Computed values

BaSnSb<sub>2</sub> [I4/mcm, #140] by r2SCAN+rVV10, harmonic => lowest phonon among the waves that double the cell (negative if imaginary) by r2SCAN 28 cm⁻¹, highest phonon at Γ without the LO shift by r2SCAN 177 cm⁻¹, lowest optical phonon at Γ (negative if imaginary) by r2SCAN 34 cm⁻¹, mean phonon frequency by r2SCAN 98 cm⁻¹, zero-point energy by r2SCAN 18.2 meV per atom, ratio of the lowest phonon gap's upper edge to its lower (1 if there is no gap) by r2SCAN 1.14
BaRh<sub>5</sub>P<sub>2</sub> [Immm, #71] by r2SCAN, Reuss's bound at 300 K => Reuss bulk modulus at 300 K by r2SCAN 134.4 GPa
Cu<sub>2</sub>CdSiTeS<sub>3</sub> [Cm, #8] by phonons at Γ and the response to a field (r2SCAN) => static permittivity, as AMSET was given it 10.6, polar phonon's effective energy 26 meV
(110)-oriented Sc<sub>4</sub>RhIn surface [F-43m, #216] by DFT-PBEsol => surface energy 1.44 J/m2
AgAsSe [Pnma] by r2SCAN+rVV10 => net magnetic moment 0.00 μB/atom
MgCd<sub>2</sub>Se<sub>3</sub> [Imm2, #44] by DFT (r2SCAN) => bulk modulus 51 GPa
ordered Cs<sub>2</sub>K<sub>0.5</sub>Li<sub>0.5</sub>GaF<sub>6</sub> [R-3m, #166] by r2SCAN with independent particles and HSE06's gap, at long wavelengths => long-wave birefringence by independent particles 0.001, long-wave refractive index by independent particles 1.48
Y<sub>4</sub>O<sub>4</sub>S<sub>3</sub> [Cm, #8] by hybrid DFT (HSE06) => volume 16.9 Å³/atom